čejkaite (tetrasodium uranyl tricarbonate) (No. 9) was studied in HSE06 hybrid DFT, where its formation energy equals -2.1 eV/atom.
Fe4Ru3Pd (P-6m2) was studied in r2SCAN meta-GGA, where its calculated band gap equals 0.0 eV.
Cu2MoO3 (No. 1) was studied in r2SCAN meta-GGA, where its density equals 5.78 g/cm³, its energy above competing phases equals 41 meV/atom, its cohesive energy equals 5.00 eV/atom and its states at Fermi level equals 0.16 per eV per atom.
Within r²SCAN+U, Fe4W2O9 (No. 9) is found to have a density of 7.25 g/cm³ and an energy above competing phases of 86 meV/atom.
Within r2SCAN meta-GGA, Ca2GaSnN3 (No. 14) is found to have a formation energy of -0.7 eV/atom.
Fe4Ni2Pt (P4/mmm) was studied in r2SCAN meta-GGA, where its net magnetic moment equals 1.9 μB/atom.
Within r2SCAN meta-GGA, La2YCuO5 (No. 157) is found to have a density of 5.45 g/cm³, an energy above competing phases of 30 meV/atom and a cohesive energy of 6.53 eV/atom.
Within HSE06 hybrid DFT, Mg3Al3N5 (No. 14) is found to have a net magnetic moment of 0.0 μB/atom.
ZnScNb2N5 (No. 12) was studied in r2SCAN meta-GGA, where its formation energy equals -1.1 eV/atom.
Within r²SCAN+U, CuSiO3 (copper(II) metasilicate) (No. 63) is found to have a net magnetic moment of 0.0 μB/atom.
Ni2Rh2O5 (C2/m) was studied in r²SCAN+U, where its largest atomic moment equals 1.66 μB, its magnetisation equals 0.00 T and its lead of parallel spins over the best other order equals -30 meV per magnetic atom.
YAgTa2Te6 (No. 11) was studied in r²SCAN+rVV10, where its net magnetic moment equals 0.0 μB/atom.